First-principles data

PET-OMat-S (machine-learned potential) gives AlGaS₃ (#161) a volume of 18 Å^3/atom. MACE-MPA-0 (machine-learned potential) predicts that NaLiTaNbO6 (R3) has a C44 of 47.61 GPa, a highest Gamma-point phonon wavenumber of the calculated cell of 896.0 cm^-1, a Li₂TaNbO₆–Na₂TaNbO₆ mixing energy (R3 endmembers as reference) of 17.70 meV/atom, a polycrystalline Poisson's ratio ν (Hill average) of 0.259, a longitudinal wave velocity of the polycrystalline aggregate of 5.562 km s⁻¹ and a transverse sound velocity v_t of the polycrystalline aggregate of 3.173 km s⁻¹. SCAN predicts that Pb₂SeS (#123) has a volume of 28 Å^3/atom. PET-OMat-S (machine-learned potential) predicts that a two-dimensional structure of antimony triiodide has a highest Gamma-point phonon wavenumber of the calculated cell of 167.5 cm^-1. LDA gives ZrTiSi₂ (#31) a density of states within about 0.4 eV of the Fermi energy of 0.386 states/eV per atom. SCAN predicts that the (110) face of cubic aluminum nitride (#216) (slab thickness = 9.3 Å) has an electron affinity (EA) of 2.9 eV. Measurements on AlN (phase not stated) find an electron affinity of 1.9 eV (clean surface, approximate). GGA-PBEsol predicts that substitutional Bi on the Se site in Te₅Se (#5) (substitution level 1/6) (remark: doubtful) has a ΔE_sub of -0.1 eV. r2SCAN+D3(BJ)-ATM gives the (10-10) face of Pt₂Al₃ (#164) (slab thickness = 14.6 Å) a density of states within about 0.2 eV of the Fermi energy of 0.207 states/eV per atom. r2SCAN+rVV10 predicts that a two-dimensional structure of CdTeMoO₆ (#113) (2 monolayers) has an electron affinity (EA) of 4.9 eV. PBE+D3(BJ) predicts that substitutional Sc on the W site in WMoSe₂Te₂ (#156) (substitution level 1/4) (remark: doubtful: the moment doesn't fit the electron count, so bands are partly filled on this k-mesh) has a calculated HOMO-LUMO gap of 0.000 eV. vdW-DF2 predicts that double perovskite Ba₂CaIrO₆ (remark: doubtful) has a density of states within about 0.4 eV of the Fermi energy of 0.645 states/eV per atom. GGA-PBEsol predicts that substitutional O on the C site in Nb₂CP MAX phase (substitution level 1/8) has a density of states within about 0.4 eV of the Fermi energy of 0.409 states/eV per atom. GGA-PBEsol predicts that the (110) face of TiHfCN (#123) (slab thickness = 4.4 Å) (remark: doubtful: it includes the strain energy of another functional's geometry) has a surface energy per unit area of 2.0 J m⁻². r²SCAN gives a neutral Sb vacancy defect (next to 2 Al and 2 Ga) in Ga₃AlP₂Sb₂ (#8) (supercell size: 32 atoms) an average outward movement of the atoms coordinating the defect site of -0.207 Å and a largest displacement magnitude among host-lattice atoms of 0.674 Å. GGA-PBEsol predicts that the (110) surface of B2 NiAl (Pm-3m) (8.2 Å film) has a density of states within about 0.2 eV of the Fermi energy of 0.506 states/eV per atom. GGA-PBE gives RuCo2NiSi8 (P2/m) an E_form of -0.4 eV atom⁻¹.